First-principles data

Task: estimate the GGA-PBEsol result for the (100) surface of GaAlN2 (space group Pmn21) (4.7 Å film).
Answer: electron affinity χ 3.9 eV

Q: What does HSE give for the (100) face of LaCuOSe (space group P4/nmm, No. 129) (slab thickness = 8.0 Å)?
A: The calculated direct band gap is 2.352 eV.
When bulk LaCuOSe (ZrCuSiAs type, P4/nmm) is measured, the band gap is 2.8 eV.